DFT results

r²SCAN ΔSCF on r²SCAN+rVV10 geometries run on adsorbate-free Cu(111), surface Cu atom (bonded to 9 Cu, and to N of the adsorbate; 0.2 Å above the adsorbate-free surface's top heavy atom; one of 2 alike) beside intact adsorbed Sb(NMe2)3, areal coverage of 1.14 per square nanometer (remark: its lab check passed, but had no case like this) finished: Cu 2p3/2 core-level binding energy relative to EF (calibrated against one experimental peak) = 932.54 eV, XPS chemical shift of Cu 2p3/2 from the substrate component = -0.26 eV, ΔBE_initial(Cu 2p3/2) vs. substrate peak = -0.08 eV, relaxation contribution to the Cu 2p3/2 chemical shift with respect to the substrate peak = -0.18 eV